GGA-PBEsol gives Ti$_{3}$Zr in Cmmm (on the lattice of Sc3Zr) a net magnetization of 0.00 μ_B/atom.
PBEsol+SOC gives FeRh$_{3}$Al$_{2}$ in P4/mmm (+3% uniaxial strain along [100]) a net magnetization of 0.69 μ_B/atom.
r²SCAN predicts that Fe3CoMn2 in P4/mmm (at 5 GPa) (remark: doubtful) has a net magnetization of 0.68 μ_B/atom.
WC gives MnFe$_{2}$Al$_{3}$ in P4/mmm (at 4 GPa) a net magnetization of 0.54 μ_B/atom.
GGA-PBEsol predicts that CrCo$_{3}$Ni in Cm (remark: doubtful) has a net magnetization of 0.59 μ_B/atom.
GGA-PBEsol gives CrCo5 in Cmmm (remark: doubtful) a net magnetization of 0.61 μ_B/atom.
MGGAC gives GdIr2Si2 in I4/mmm (+1% biaxial strain in the (001) plane) a net magnetization of 0.00 μ_B/atom.
r²SCAN predicts that NiMoO$_{3}$ in R$\bar{3}$ (+2% biaxial strain in the (0001) plane) has a net magnetization of 0.19 μ_B/atom.
HSE predicts that Cs2MoOBr5 in I4mm (+3% biaxial strain in the (001) plane) has a net magnetization of 0.11 μ_B/atom.
BEEF-vdW predicts that Zr$_{2}$VMo in Fm$\bar{3}$m (remark: not the ground state) has a net magnetization of 0.75 μ_B/atom.
HSE gives Sr$_{2}$FeO$_{2}$F$_{2}$ in I4/mmm (-2.4% uniaxial strain along [110]) a net magnetization of 0.57 μ_B/atom.
HSE12s predicts that CoPdPt$_{2}$N in P4/mmm (remark: doubtful: it relaxed to a cell whose proportions differ from the given one's by over 8%) has a net magnetization of 0.63 μ_B/atom.
HSEsol predicts that Co$_{4}$Al$_{2}$InGe in Pmmm has a net magnetization of 0.39 μ_B/atom.
optB88-vdW predicts that InCrO2 in R-3m has a net magnetization of 0.74 μ_B/atom.
r²SCAN predicts that RuAg3 in P-6m2 (remark: doubtful) has a net magnetization of 0.38 μ_B/atom.
r²SCAN predicts that MnTa$_{2}$O$_{6}$ in C2/m (on the lattice of MnV2O6) has a net magnetization of 0.56 μ_B/atom.
BEEF-vdW predicts that Sc3FeO in Pm-3m has a net magnetization of 0.16 μ_B/atom.
DFT-LDA predicts that Fe$_{3}$Ge in Pm$\bar{3}$m has a net magnetization of 1.55 μ_B/atom. As measured, it has a saturation moment per atom of 1.65 μB (cubic).
WC predicts that Fe$_{2}$Zn$_{3}$ in P$\bar{3}$m1 has a net magnetization of 0.81 μ_B/atom.
GGA-PBEsol predicts that Y$_{2}$ZnCo$_{3}$ in R$\bar{3}$m has a net magnetization of 0.25 μ_B/atom.
HSE06+D3(BJ) predicts that VS$_{2}$ in R$\bar{3}$m (+1.6% biaxial strain in the (0001) plane) has a net magnetization of 0.33 μ_B/atom.
r2SCAN+SOC predicts that CoZn in Pm$\bar{3}$m (remark: doubtful) has a net magnetization of 0.52 μ_B/atom.
r2SCAN+SOC predicts that KTiF2Cl2 in P4/mmm has a net magnetization of 0.17 μ_B/atom.
r2SCAN+rVV10 predicts that Rh$_{2}$Ni$_{3}$ in Immm (-1.5% biaxial strain in the (100) plane) has a net magnetization of 0.90 μ_B/atom.